According to LDA, Ge3Si5 (Amm2) has a wavenumber of the lowest-lying optical phonon at the Brillouin zone centre (negative if imaginary) of 78.61 cm-1. At the GFN1-xTB (tight binding) level, Al3PAs2 (Imm2) (on the lattice of Ga3PAs2) shows a wavenumber of the lowest-lying optical phonon at the Brillouin zone centre (negative if imaginary) of 78.56 cm-1. At the SevenNet-0 (machine-learned potential) level, a two-dimensional structure of VS<sub>2</sub> (uniaxially strained in-plane by +3%, normal to a shortest lattice vector) shows a wavenumber of the lowest-lying optical phonon at the Brillouin zone centre (negative if imaginary) of 72.25 cm-1. At the PBE level, LiAlTe2 (I-42d) (on the lattice of LiGaTe2) shows a wavenumber of the lowest-lying optical phonon at the Brillouin zone centre (negative if imaginary) of 50.59 cm-1. According to PBEsol, α-LiAlO2 (R-3m) has a wavenumber of the lowest-lying optical phonon at the Brillouin zone centre (negative if imaginary) of 256.6 cm-1, an average ε<sub>∞</sub> of 3.113, a directionally averaged long-wavelength refractive index of 1.764 and a birefringence Δn (n<sub>e</sub> − n<sub>o</sub>) of -0.054. In experiments on LiAlO2 (phase not stated), the refractive index is 1.606 (at 589 nm, along c). According to PBE, purple plague (AuAl<sub>2</sub>) (Fm-3m) (-0.8% [001] uniaxial strain) has a wavenumber of the lowest-lying optical phonon at the Brillouin zone centre (negative if imaginary) of 218.6 cm-1. According to SevenNet-l3i5+D3(BJ) (machine-learned potential), CsHgSb (P6<sub>3</sub>/mmc) has a wavenumber of the lowest-lying optical phonon at the Brillouin zone centre (negative if imaginary) of 23.77 cm-1. At the PBEsol level, NbP (I41md) shows a wavenumber of the lowest-lying optical phonon at the Brillouin zone centre (negative if imaginary) of 180.6 cm-1. At the PET-MAD-S 1.6 (machine-learned potential) level, ZnGeO3 (R-3) (on the lattice of ZnSnO3) shows a wavenumber of the lowest-lying optical phonon at the Brillouin zone centre (negative if imaginary) of 64.62 cm-1. At the SevenNet-l3i5 (machine-learned potential) level, Zr2TiN2O (I4/mmm) shows a wavenumber of the lowest-lying optical phonon at the Brillouin zone centre (negative if imaginary) of 109.0 cm-1. According to PET-OMat-S (machine-learned potential), Ru2IrNi (Pmm2) has a wavenumber of the lowest-lying optical phonon at the Brillouin zone centre (negative if imaginary) of 117.5 cm-1. At the LDA level, MgCdZn<sub>2</sub>O<sub>4</sub> (Pmm2) shows a wavenumber of the lowest-lying optical phonon at the Brillouin zone centre (negative if imaginary) of 70.07 cm-1.